First-principles data

Calculations on orthorhombic Sc3VO4Cl4 in Fmm2 with HSE12 yield a net moment of 0.17 μB per atom.